Computed values

Pd6AlCd [P4/mmm, #123] | DFT-PBEsol (remark: doubtful: the cell and its end members may not have kept one structure) | energy of mixing from Pd3Cd and Pd3Al in the Pm-3m structure: 8.279 meV/atom